- a-InGaZnO (In:Ga:Zn = 3:2:1), O atom (bonded to 3 In and 1 Zn; 2.48 Å from the defect) at interstitial H (charge -1; as H on metal; nearest metals Ga at 1.8 Å, In at 2.0 Å, Zn at 2.4 Å, In at 2.5 Å and Ga at 2.8 Å): LAK on r2SCAN geometries (remark: such values missed their lab check; a learned potential made the glass; usually not the lowest form at this charge; includes a lasting rearrangement of the glass) quadrupole coupling C_Q of ¹⁷O -2.11 MHz
- β-MoSi₂, Liᵢ defect: HSE06 distance from the Li atom to its nearest neighbour, Si (charge +1) 1.99 Å